r²SCAN predicts that a •N≡Ga3 dangling bond with an added F, near the interface of SiO2 on polar-face GaN (in the GaN, 1.1 Å away from interface 2 with SiO2, nitrogen face (000-1)) (remark: one site in one model; a lower structure may be missing; the passivant doesn't stay bonded at the defect; the defect moves or rebonds away from this site; the same calculation in HSE06 missed its lab check) has a (-1/-2) charge transition level above the VBM of GaN of 1.79 eV.
TASK gives a gallium dangling bond back-bonded to three N atoms with an F atom added, near the interface of Si3N4 on GaN(1-100) (0.6 Å from interface 1 on the GaN side) (remark: one site in one model; a metastable level in HSE06; a lower structure may be missing; the passivant also bonds to other atoms; the carrier is trapped on other atoms nearby; the same calculation in HSE06 missed its lab check) a (+1/0) charge transition level above the VBM of GaN of 0.76 eV.